Compound, Symmetry, Case, Functional, Remark, Magnetization M [Bohr magnetons per atom]
Hf4VRu, No. 123, -, r²SCAN+SOC, not the ground state, 0.60
Ba2IrNiO6, No. 225, -, HISS, -, 0.50
NiRu, No. 123, using the NiPt cell parameters, TM, -, 0.00
Ni3In, P63/mmc, -, PBEsol, -, 0.12
HfV4Se10, No. 164, -, rVV10, -, 0.28
cobalt monoaluminide, No. 59, -, v2-sregTM, -, 0.10
SrCoS2O8, C2/m, -, HSE06, -, 0.25
dicobalt silicide, No. 225, -, LDA, -, 0.09